Simulation summary

At the r²SCAN level, the (20-1) surface of Y3RhSi3 (space group C2/m) (ending in Y over YSi) shows a tensile surface stress averaged over directions of 1.5 N/m.
At the HSE06 level, the complex formed by an aluminum-for-zinc substitution and a chlorine-for-sulfur substitution in zinc-blende ZnS (remark: Al_Zn–Cl_S(+2) is lower with its parts further apart) shows a binding energy (positive if they attract) (Al_Zn(+1) + Cl_S(+1) → Al_Zn–Cl_S(+2)) of -0.68 eV.
At the r2SCAN with HSE06 band edges level, a fluorine-for-oxygen substitution in Dy₂OS₂ (space group P2₁/c) (in the growth that favours it most) (remark: further charges may be stable) shows a formation energy with Fermi level in mid gap of -0.38 eV.
At the r2SCAN+rVV10 level, Ba₄Zr₃S₁₀(001) (space group I4/mmm) (outermost layer S, subsurface Ba) shows a surface energy of 0.46 J/m2.
At the PBE0 level, an oxygen-for-nitrogen substitution in β-Si₃N₄ shows a metastable transition level above valence band (+1/0) of 4.53 eV.
According to r²SCAN, the complex formed by a chlorine-for-carbon substitution and a titanium-for-silicon substitution in 4H-SiC (space group P6₃mc) has a transition level above valence band (+3/+2) of 1.31 eV, a transition level above valence band (+2/+1) of 1.76 eV, a transition level above valence band (+1/0) of 2.24 eV and a transition level above valence band (0/-1) of 2.54 eV.
According to r²SCAN, RhIn₃(100) (space group P4₂/mnm) (outermost layer 2 In, subsurface RhIn₂) has a work function of 4.33 eV.
According to r2SCAN+rVV10, wurtz-kesterite Ag₂CdSnS₄ has a volume of 24.2 Å³/atom.
At the r2SCAN+rVV10 with HSE06 band edges level, a missing carbon atom in C₉H₁₀N₄S₂ (space group P1̄) (site 2i at 0.09 0.72 0.44, in equilibrium with the phases into which the crystal would decompose) shows a formation energy with Fermi level at valence band top (charge 0) of 0.48 eV, a formation energy with Fermi level at valence band top (charge -1) of 3.26 eV and a formation energy with Fermi level at valence band top (charge -2) of 8.20 eV.
At the HSE06 level, a silicon-for-aluminum substitution in CuHg₂AlS₄ (space group I4̄) shows a transition level above valence band (+1/0) of 1.33 eV and a transition level below conduction band (+1/0) of 0.00 eV.
According to r²SCAN, Mg₂SiO₄(101̄0) (space group P3̄m1) (outermost layer half a plane of Mg, subsurface 2 O) has a mean surface energy of 1.62 J/m², a filled surface states above valence top of 0.29 eV, an empty surface states below conduction bottom of 3.07 eV and a mean tensile surface stress averaged over directions of -1.9 N/m.
At the r2SCAN+rVV10 with HSE06 band edges level, interstitial H in Cd4TeSe3 (space group R3m) (in the growth that favours it most) shows a formation energy with Fermi level in mid gap of 1.70 eV.
According to r2SCAN with HSE06 band edges, a nitrogen-for-sulfur substitution in monoclinic AgSbS₂ (space group C2/c) (site 8f at 0.14 0.15 0.7, in the growth that favours it most) has a formation energy with Fermi level at valence band top (charge +2) of 3.08 eV.
At the PBE0 level, the complex formed by a copper-for-zinc substitution and a missing zinc atom in zincite (ZnO) shows a transition level above valence band (+1/0) of 0.74 eV, a transition level above valence band (0/-1) of 1.11 eV and a transition level above valence band (-1/-2) of 1.53 eV.
According to r2SCAN with HSE06 band edges, an oxygen self-interstitial in WO₃ (space group P2₁/c) has a transition level above valence band (+2/+1) of 1.45 eV, a transition level below conduction band (+2/+1) of 1.63 eV, a transition level above valence band (+1/0) of 1.51 eV, a transition level below conduction band (+1/0) of 1.58 eV, a transition level above valence band (0/-2) of 2.57 eV and a transition level below conduction band (0/-2) of 0.52 eV.
According to r²SCAN, monoclinic AlNbO₄(001) (outermost layer 2 O, subsurface Al) has a surface energy of 0.89 J/m2.